Calculated properties

## orthorhombic La2ZrS5 [#62]
r2SCAN meta-GGA results
average electron effective mass: 0.86 m0